DFT results

1. Sr2CdSi2O7 (P-42_1m): DFT (r2SCAN) ρ_calc 4.235 g/cc, average nearest-neighbor distance 1.823 angstrom, cell parameter a 8.293 angstrom, lattice constant c 5.197 angstrom, avg. distance from Cd to its 4 NNs 2.152 angstrom
2. InGaSeTe (R3m): revPBE+D3(BJ) theoretical smallest valence-to-conduction band gap at the same k-point 0.599 eV
3. InGaAl4N6 (P3m1), Ti incorporated on the Al sublattice (Ti_Al) (site 3 of 4), 1 in 16: DFT (PBE) cell parameter a 3.222 angstrom, lattice constant c 15.76 angstrom, average of the 4 shortest interatomic distances from the doping site 1.989 angstrom, relative change in volume per atom 1.044 %
4. ecandrewsite (zinc metatitanate), (0001)-oriented surface, 4.6 Å film: MACE-MPA-0 (machine-learned potential) (remark: doubtful) surface energy per unit area 0.68 J m⁻²
5. ordered In0.2Ga0.4Al0.4Sb (R3m): DFT (r2SCAN) (remark: doubtful: it includes the strain energy of another functional's geometry) formation energy -0.23 eV per atom
6. ordered Zr0.25Ti0.75O2 (I-42m): DFT (r2SCAN) theoretical energy gap 2.95 eV
7. ordered Mg2Hf0.5Ti0.5O4 (C2/m), neutral antisite Ti on the Mg sublattice (Ti_Mg) (4-fold site), 28-atom cell: DFT (r2SCAN) mean outward displacement of first-shell atoms from the defect site -0.141 angstrom, maximum change in position of a host atom 0.171 angstrom
8. Na3Ta2NbO9 (P-3m1): MACE-MPA-0 (machine-learned potential) VRH shear modulus G 100.9 GPa, modulus of elasticity (Hill average) 256.0 GPa, max. Γ phonon freq. (computed cell) 926.0 cm⁻¹
9. MoN (P63/mmc), (11-20) surface, 5.6 Å film: DFT (r2SCAN) N(E) within ~0.2 eV of E_F 0.497 states/eV per atom
10. TiAl2 (Cmmm), Sc incorporated on the Ti sublattice (Sc_Ti), 1 in 12: DFT (PBEsol) N(E) within ~0.4 eV of E_F 0.506 states/eV per atom
11. (10-10) HfMnGe surface (P-62m), 22.6 Å film: DFT (r2SCAN) net magnetic moment μ 0.91 μB/atom
12. (100) ordered GaP0.5As0.5 surface (Pmn2_1), 5.9 Å film: DFT (PBEsol) average nearest-neighbor distance 2.366 angstrom, slab thickness d between the centres of the outermost atoms 4.507 angstrom, minimum interatomic distance 2.325 angstrom
13. Cd5STe4 (Cm), I substituting for Te (site 2 of 4), 1 in 12: DFT (PBEsol) cell parameter a 7.831 angstrom, unit cell dimension b 4.520 angstrom, lattice constant c 18.70 angstrom, average of the 4 shortest interatomic distances from the doping site 3.022 angstrom, relative change in volume per atom 1.765 %
14. (100) LiLaBi2 surface (P4/nmm), 6.8 Å film: DFT (PBEsol) work function Φ 3.10 eV
15. (001) SrAg2Hg surface (Cmcm), 3.8 Å film: RPBE N(E) within ~0.2 eV of E_F 0.477 states/eV per atom
16. (11-20) ordered Cd0.5Zn0.5Se surface (P3m1), 10.5 Å film: PET-OMAD-S (machine-learned potential) surface energy per unit area 0.28 J m⁻²
17. (001) ThPd surface (Pnma), 11.6 Å film: DFT (PBEsol) N(E) within ~0.2 eV of E_F 1.080 states/eV per atom
18. Ti4Ge3Si5 (C2), Sb substituting for Ge (site 2 of 3), 1 in 9: DFT (PBEsol) substitution energy 0.75 eV
19. SrPbTe2 (R-3m), (11-20) surface, 4.7 Å film: DFT (PBE) average nearest-neighbor distance 3.072 angstrom, slab thickness d between the centres of the outermost atoms 2.496 angstrom, minimum interatomic distance 3.023 angstrom
20. orthorhombic zinc germanium nitride (Pna2_1): DFT (r2SCAN) theoretical smallest valence-to-conduction band gap at the same k-point 2.110 eV [experimental value: band gap 3.4 eV (photoluminescence)]
21. PbSiC2 (P3m1), neutral Si vacancy (V_Si) (site 2 of 3), 36-atom cell: DFT (PBEsol) (remark: doubtful: the moment doesn't fit the electron count, so bands are partly filled on this k-mesh) cell spin magnetic moment 0.748 μB, maximum atom-resolved spin moment 0.042 μB
22. GaAlO3 (R3c), (11-20) surface, 9.9 Å film: DFT (PBE) electron affinity (EA) 4.93 eV
23. (010) ordered Ge0.5Si0.5O2 surface (Pc), 21.4 Å film: HSE06@PBE electron affinity (EA) 4.74 eV
24. (010) cotunnite-type calcium hydride surface (Pnma), 7.1 Å film: DFT (r2SCAN) electron affinity (EA) 1.09 eV